DFT results

HSE06//r2SCAN+rVV10 gives a single Ti adatom on bare AlN(10-10) (remark: the same calculation in r2SCAN+rVV10 missed its lab check on barriers; the adatom is metastable, as it's lower once it enters or rearranges the surface; assumes that the spin changes freely along the path) a hopping barrier in the direction with the second-lowest diffusion barrier of 2.064 eV.

r2SCAN+rVV10 gives a single Ir adatom on Cu(110) under 1.5% of biaxial compression (remark: not checked against measurements; a lower route may have been missed; the adatom is metastable, as it's lower once it enters or rearranges the surface) a hopping barrier in the direction with the second-lowest diffusion barrier of 2.398 eV and an exchange diffusion barrier with a surface atom of 0.195 eV.